First-principles data

r2SCAN predicts that SrAs2Se3S in P1, triclinic (P1 ordered phase, 59% dissimilar pairs) has a V/N of 29 A^3/atom. PBEsol predicts that MgSc2SiS6 in R-3, rhombohedral has a bulk modulus of 67 GPa. HSE12s gives L10 NiFe (shear strain of +6.75% between the [001] and [110] directions) a near-Fermi-level density of states (DOS, window half-width ≈ 0.2 eV) of 0.406 states/eV per atom, a near-EF spin polarization of -51.02 % and a highest spin magnetic moment among all atomic sites of 3.408 μ_B. Measurements on unstrained Fe0.5Ni0.5 (alloy, Fm-3m) find an ordered moment of 2.54 μB (single crystal, for Fe, 300 K, disordered, neutron scattering). r2SCAN gives K2Se5 in C2/m a V/N of 29 A^3/atom. SOGGA predicts that HfZr2CoNi2Al3 in Amm2, orthorhombic (under biaxial strain of +2% in the (001) plane, other dimensions fixed) has a near-Fermi-level density of states (DOS, window half-width ≈ 0.2 eV) of 0.725 states/eV per atom, a strain-induced change in total energy of 12.29 meV/atom and a mean biaxial stress (tension positive) of 6.284 GPa. HLE17 predicts that PdCrSe4 in P2/m, monoclinic has a magnetic moment of 0.4 μB per atom. HSE06+D3 gives PoBiBr in P3m1, trigonal (uniaxial ε_[11-20] = +3%, ε⊥ = 0) an E_onset (α = 10 μm⁻¹) of 2.172 eV, a spectral reflectance at 589 nm of 35.29 %, an optical constant n at 589 nm of 3.880, a k (589 nm) of 0.413, an optical constant n at 193 nm of 0.618 and a k (193 nm) of 1.591. PBEsol+DMFT predicts that SmCoSi in P4/nmm has a largest long-lived d-shell local moment in the paramagnetic state of 0.197 μ_B, a largest instantaneous d-shell magnetic moment of 1.392 μ_B and a m*/m_band of 1.208. HSE06 gives Fe2Co3Ni4 in C2/m, monoclinic a near-Fermi-level density of states (DOS, window half-width ≈ 0.2 eV) of 0.279 states/eV per atom, a near-EF spin polarization of -25.92 % and a highest spin magnetic moment among all atomic sites of 3.276 μ_B. rVV10 predicts that UIn3 in Pm-3m (remark: not the ground state) has a near-Fermi-level density of states (DOS, window half-width ≈ 0.2 eV) of 0.788 states/eV per atom, an average Fermi velocity of 3.735 10⁵ m/s, a near-EF spin polarization of 36.95 %, an arithmetic mean of the Voigt and Reuss shear moduli of 38.08 GPa, a VRH Young's modulus of 94.99 GPa and a C11 of 102.3 GPa. LAK predicts that MgScBi in P4/nmm, tetragonal has a theoretical energy band gap of 0.0 eV. mBEEF gives GaNbO4 in Pnc2, orthorhombic a formation energy per atom of -2.6 eV per atom.